Calculated properties

We ran r2SCAN+rVV10 on SnSeS4 in P2/m and found that its mean distance from the Se site to its 6 nearest neighbours is 2.534 Å.
When monoclinic ordered Sn0.5Ge0.5Se in Cm is calculated with PBEsol, the mean distance from the Se site to its 6 nearest neighbours is 2.884 Å.
When monoclinic LaAcK2Se4 in P2/m is calculated with r2SCAN, the mean distance from the Se site to its 6 nearest neighbours is 3.234 Å.
When monoclinic AcK2SbSe4 in P2/m is calculated with r2SCAN, the mean distance from the Se site to its 6 nearest neighbours is 3.191 Å.
When monoclinic ordered Ba0.25Sr0.5Ca0.25Se in P2/m is calculated with r2SCAN, the mean distance from the Se site to its 6 nearest neighbours is 3.150 Å.